Within vdW-DF3-opt2, AuO3Se [#11] is found to have a calculated band gap of 0.00 eV. As2Se3 [Pnma] was studied in LDA (VWN), where its calculated band gap equals 0.62 eV. In the lab, As2Se3 (amorphous) shows an optical gap of 1.76 eV (300 K, liquid quenched). AuGaOS [#14] was studied in MS2, where its calculated band gap equals 1.71 eV. Within PBEsol+DMFT, CrHfN2W2 [#99] is found to have a calculated band gap of 0.00 eV. La3N2Sn [#139] was studied in HSE12s, where its calculated band gap equals 0.00 eV. MoPd2 [#63] was studied in HSE06, where its calculated band gap equals 0.00 eV. Within HSE12s, wurtzite MnS (↑↓↑↓ spin order) is found to have a calculated band gap of 3.49 eV. Sr2AlTaO6 [P4/mmm] (started as P4/mmm (form 1)) was studied in HSE06, where its calculated band gap equals 4.25 eV. Within PBEsol, AgIr3Ni [#8] (lattice parameters set to NiAgCu3 values) is found to have a calculated band gap of 0.00 eV. Within LDA, C14H8N2Se3 [#29] (pressure: 8 GPa) is found to have a calculated band gap of 1.12 eV. Within PBEsol, Cl6K2Pt [#128] is found to have a calculated band gap of 1.73 eV. Within LDA, CI2Se4 [Pna21] is found to have a calculated band gap of 1.31 eV.